DFT results

With rVV10, we obtain for Hf2ZrSe2Te4 (No. 156) (+1.6% [11-20] uniaxial strain) a density of states N(E) averaged over approximately E_F ± 0.2 eV of 0.225 states/eV per atom, an elastic strain energy of 1.492 meV per atom and an axial stress under uniaxial loading (tensile positive) of 1.097 GPa. Calculations on Zr5Te (No. 65) (at 8 GPa) with LDA (VWN) yield a density of states N(E) averaged over approximately E_F ± 0.2 eV of 1.148 states/eV per atom. With vdW-DF2, we obtain for BaCoCuP2 (I-4m2) a density of states N(E) averaged over approximately E_F ± 0.2 eV of 0.872 states/eV per atom. With TPSS, we obtain for Ti2IrAl3 (R-3m) a density of states N(E) averaged over approximately E_F ± 0.2 eV of 0.767 states/eV per atom. Calculations on HfNi2Si2 (No. 139) with BLYP yield a density of states N(E) averaged over approximately E_F ± 0.2 eV of 0.541 states/eV per atom. With r2SCAN, we obtain for Pt2CuAl (No. 65) a density of states N(E) averaged over approximately E_F ± 0.2 eV of 0.278 states/eV per atom, an average v_F of 8.056 10⁵ m/s, a free-carrier plasma energy averaged over all directions of 6.122 eV, a ρ_0λ averaged over transport directions of 11.11 10⁻¹⁶ Ω m² and a structural energy difference relative to the I4/mmm form of 50.54 meV per atom. Calculations on Sr2Pt2GaGe (No. 99) with r2SCAN yield a density of states N(E) averaged over approximately E_F ± 0.2 eV of 0.644 states/eV per atom. Calculations on L12 MnNi3 (No. 221) with r2SCAN+SOC yield a density of states N(E) averaged over approximately E_F ± 0.2 eV of 0.480 states/eV per atom, a maximum local spin moment of 3.620 μB and a highest atom-resolved orbital moment m_L in absolute value of 0.033 μB. In experiments on MnNi3 (Pm-3m), the ordered moment is 3.18 μB (Cu3Au type, ordered, for Mn, 298 K, neutron diffraction). Calculations on CuGeAsSe (R3m) with PBEsol+SOC yield a density of states N(E) averaged over approximately E_F ± 0.2 eV of 0.165 states/eV per atom and an average v_F of 4.146 10⁵ m/s. Calculations on NbNiGe (No. 216) (constrained to the NbNiSn lattice) with TPSS yield a density of states N(E) averaged over approximately E_F ± 0.2 eV of 1.143 states/eV per atom, an average v_F of 2.544 10⁵ m/s and a maximum local spin moment of 0.000 μB. With r2SCAN, we obtain for BaSr2Zn (No. 139) a density of states N(E) averaged over approximately E_F ± 0.2 eV of 0.956 states/eV per atom. With HSE06, we obtain for Zr2Zn2GaGe (No. 187) a density of states N(E) averaged over approximately E_F ± 0.2 eV of 0.209 states/eV per atom. With OFR2, we obtain for Zr3Pt2RhZn3 (No. 189) a density of states N(E) averaged over approximately E_F ± 0.2 eV of 0.691 states/eV per atom. Calculations on MoGeO2 (No. 12) ((010) in-plane biaxial strain of -1%) with HSE06 (remark: doubtful) yield a density of states N(E) averaged over approximately E_F ± 0.2 eV of 0.267 states/eV per atom and an elastic strain energy of 2.590 meV per atom. Calculations on Ba2V2Se2OF2 (No. 139) with PBEsol (remark: not the ground state; doubtful: it relaxed to a cell whose proportions differ from the given one's by over 8%) yield a density of states N(E) averaged over approximately E_F ± 0.2 eV of 0.446 states/eV per atom, a spin polarization around the Fermi energy of 16.00 % and a maximum local spin moment of 0.904 μB. With HSE06, we obtain for PbNbO3 (No. 221) a density of states N(E) averaged over approximately E_F ± 0.2 eV of 0.338 states/eV per atom, a G_Hill of 27.31 GPa, a modulus of elasticity (Hill average) of 78.37 GPa, an elastic tensor component C11 of 348.4 GPa, an elastic tensor component C12 of 126.5 GPa and an elastic tensor component C44 of 4.61 GPa. Calculations on Pd3AgCu2 (No. 164) (under +2.4% shear between [11-20] and [0001]) with PBEsol yield a density of states N(E) averaged over approximately E_F ± 0.2 eV of 0.485 states/eV per atom, an elastic strain energy of 1.319 meV per atom and a stress in shear of 1.274 GPa. With HSE03, we obtain for ScAgZn2 (Fm-3m) a density of states N(E) averaged over approximately E_F ± 0.2 eV of 0.339 states/eV per atom and an average v_F of 6.702 10⁵ m/s. With HSE06, we obtain for NbAg4 (No. 87) (constrained to the NbPd4 lattice) a density of states N(E) averaged over approximately E_F ± 0.2 eV of 0.719 states/eV per atom. With r2SCAN, we obtain for HfTiMnIr (P4mm) a density of states N(E) averaged over approximately E_F ± 0.2 eV of 0.183 states/eV per atom and an average v_F of 4.087 10⁵ m/s. Calculations on CdCuOS (No. 129) with WC yield a density of states N(E) averaged over approximately E_F ± 0.2 eV of 0.309 states/eV per atom. With PBEsol, we obtain for PtIr2Cu (No. 123) (remark: doubtful) a density of states N(E) averaged over approximately E_F ± 0.2 eV of 1.201 states/eV per atom and an average v_F of 3.574 10⁵ m/s. Calculations on TaW3 (No. 71) with r2SCAN yield a density of states N(E) averaged over approximately E_F ± 0.2 eV of 0.349 states/eV per atom and an average v_F of 7.899 10⁵ m/s. Calculations on LuPdSn (No. 189) with r2SCAN yield a density of states N(E) averaged over approximately E_F ± 0.2 eV of 0.340 states/eV per atom.